Computed values

an O vacancy decorated with 2 F near the interface of amorphous SiO$_2$ on amorphous InGaZnO$_4$ (model no. 2) (0.5 Å from interface 2 on the amorphous SiO$_2$ side) was studied in r²SCAN (remark: one site in one model; includes a wider rearrangement of the stack; not checked against measurements), where its energy gained by binding 2 separate interstitial F atoms from 5.4 Å into a-SiO$_2$ (positive if bound), E$_F$ at the top of the a-InGaZnO$_4$ valence band equals 3.84 eV, its dissociation energy into 2 separate interstitial F atoms 5.4 Å into amorphous SiO$_2$ (positive if bound), Fermi level at midgap in amorphous InGaZnO$_4$ equals 5.35 eV and its binding energy (positive if bound) relative to 2 separate atoms of interstitial F 5.4 Å into the amorphous SiO$_2$, Fermi level at the CBM of amorphous InGaZnO$_4$ equals 6.23 eV.